{"formula": "tetragonal zinc orthostannate", "sg": "No. 91", "case": "erbium on the tin site", "xc": "r2SCAN with HSE06 band edges", "remark": "this method missed its lab check", "upper limit of the stable charge-state range [e]": 1, "q_min (lowest stable charge state) [e]": -1}
{"formula": "rhombohedral BaTiO3", "case": "indium substituting for titanium (InTi)", "xc": "DD-RSH-CAM", "remark": "a further charge may be stable; this method missed its lab check", "upper limit of the stable charge-state range [e]": 1, "q_min (lowest stable charge state) [e]": -1}